{"formula": "monoclinic Au4Ba", "sg": "C2/m, monoclinic", "xc": "r2SCAN meta-GGA", "plasma frequency [eV]": 4.07, "rms Fermi velocity [×10⁵ m/s]": 7.88, "resistivity times mean free path [×10⁻¹⁶ Ω m²]": 24.6, "lowest plasma frequency [eV]": 2.93, "highest plasma frequency [eV]": 5.08, "resistivity times mean free path along best axis [×10⁻¹⁶ Ω m²]": 17.4}